Calculated properties

Q: What does r2SCAN+SOC give for a Bi atom occupying a Nb lattice site (Bi(Nb)) in niobium telluride (Nb3Te4) (space group No. 176) (sublattice concentration 1/12) (remark: doubtful: it includes the strain energy of another functional's geometry)?
A: The ΔE_sub is 2.8 eV.

Task: estimate the HSE result for Pt substituting for Zn in wurtzite ZnO (space group P63mc) (1 in 18) (remark: doubtful: it includes the strain energy of another functional's geometry).
Answer: ΔE_sub 5.3 eV

Q: What does r2SCAN+rVV10 give for an Au atom occupying a Ta lattice site (Au(Ta)) in cubic double perovskite strontium aluminum tantalate (sublattice concentration 1/4)?
A: The ΔE_sub is 12.5 eV.

Task: estimate the r2SCAN+D3(BJ)-ATM result for Sc substituting for Ta in LaTaO4 (space group Cmc21) (1 in 4).
Answer: ΔE_sub 4.0 eV

Q: What does HSE give for a Ca atom occupying a Mg lattice site (Ca(Mg)) (site 2 of 2) in clinopyroxene magnesium metagermanate (sublattice concentration 1/8) (remark: doubtful: it includes the strain energy of another functional's geometry)?
A: The ΔE_sub is -0.5 eV.

Q: What does r2SCAN+D3(BJ)-ATM give for a Ti atom occupying a Sc lattice site (Ti(Sc)) in Sc-Zr-Ru-In compound ScZrRuIn (space group No. 99) (sublattice concentration 1/8)?
A: The ΔE_sub is 0.7 eV.

Q: What does r2SCAN+rVV10+SOC give for a Lu atom occupying a Mo lattice site (Lu(Mo)) in molybdenum monophosphide (space group No. 156) (sublattice concentration 1/18) (remark: doubtful: it includes the strain energy of another functional's geometry)?
A: The ΔE_sub is -0.2 eV.

Task: estimate the rev-vdW-DF2 result for Y substituting for Sr in SrSc2Te4 (space group P21/m) (1 in 4) (remark: doubtful: it includes the strain energy of another functional's geometry).
Answer: ΔE_sub 0.4 eV

Q: What does GGA-PBEsol give for a Cd atom occupying a Bi lattice site (Cd(Bi)) in anti-ThCr2Si2-type La2BiO2 (sublattice concentration 1/5)?
A: The ΔE_sub is 1.2 eV.

Task: estimate the GGA-PBEsol result for Se substituting for Sb in Al6PAs4Sb (space group Pm) (1 in 4) (remark: doubtful).
Answer: ΔE_sub -0.8 eV

Q: What does GGA-PBEsol give for a Si atom occupying an In lattice site (Si(In)) in Hf-Pd-Ag-In compound HfPdAgIn (space group No. 216) (sublattice concentration 1/8)?
A: The ΔE_sub is 0.3 eV.

Task: estimate the SevenNet-0 (machine-learned potential) result for W substituting for Zr in ScZrGa4 (space group F-43m) (1 in 4).
Answer: ΔE_sub 2.1 eV

Q: What does MACE-MPA-0 (machine-learned potential) give for a Cr atom occupying a Mo lattice site (Cr(Mo)) in Ta-Mo-Rh compound Ta3Mo2Rh (space group No. 123) (sublattice concentration 1/8)?
A: The ΔE_sub is 0.5 eV.

Task: estimate the r2SCAN+D3(BJ)-ATM result for a Cd atom occupying a Li lattice site (Cd(Li)) in lithium lanthanum aluminum oxide (Li2LaAlO4) (space group No. 121) (sublattice concentration 1/8).
Answer: ΔE_sub 4.8 eV

Q: What does HSE give for a Fe atom occupying a Co lattice site (Fe(Co)) (site 2 of 3) in strontium ruthenium cobalt germanide (Sr2RuCo3Ge4) (space group No. 21) (sublattice concentration 1/9)?
A: The ΔE_sub is 1.2 eV.

Q: What does HSE give for Si substituting for C in HfNb3CN2 (space group C2) (1 in 5)?
A: The ΔE_sub is 4.2 eV.

Q: What does MACE-MPA-0+D3(BJ) (machine-learned potential) give for an O atom occupying an As lattice site (O(As)) (site 3 of 3) in InGa5PAs5 (space group No. 3) (sublattice concentration 1/10)?
A: The ΔE_sub is -1.5 eV.

Q: What does PET-OMat-S (machine-learned potential) give for a Sb atom occupying a Se lattice site (Sb(Se)) (site 1 of 5) in Mg2Cd4SSe5 (space group No. 6) (sublattice concentration 1/10)?
A: The ΔE_sub is 2.6 eV.

Task: estimate the MACE-MPA-0 (machine-learned potential) result for P substituting for S (next to 3 Mo) in TaMoSSe3 (space group P3m1) (1 in 6) (remark: doubtful: it includes the strain energy of another functional's geometry).
Answer: ΔE_sub 1.4 eV

Q: What does mBEEF give for a H atom occupying an O lattice site (H(O)) (site 3 of 3) in thortveitite-type scandium pyrosilicate (sublattice concentration 1/21) (remark: doubtful: it includes the strain energy of another functional's geometry)?
A: The ΔE_sub is 7.0 eV.

Q: What does r²SCAN give for a Cl atom occupying a Br lattice site (Cl(Br)) (site 1 of 3) in potassium thallium bromide (KTl4Br5) (space group No. 71) (sublattice concentration 1/15)?
A: The ΔE_sub is -0.2 eV.

Q: What does r2SCAN+D3(BJ) give for an I atom occupying a Te lattice site (I(Te)) (4-fold site) in TaTe2Br2 (space group No. 12) (sublattice concentration 1/16)?
A: The ΔE_sub is -0.2 eV.

Task: estimate the GGA-PBEsol result for a Ti atom occupying a Sc lattice site (Ti(Sc)) in Sc-Zr-Co compound ScZr3Co8 (space group No. 160) (sublattice concentration 1/4).
Answer: ΔE_sub 0.2 eV

Q: What does GGA-PBEsol give for a Mo atom occupying a W lattice site (Mo(W)) in Sc-W-Rh compound Sc2WRh9 (space group No. 123) (sublattice concentration 1/4)?
A: The ΔE_sub is 0.2 eV.